Calculated properties

hcp Co (P63/mmc)
functional: RPA@PBEsol
remark: doubtful: it includes the strain energy of another functional's geometry
relative total energy (Pm-3n phase taken as zero): -95.37 meV atom⁻¹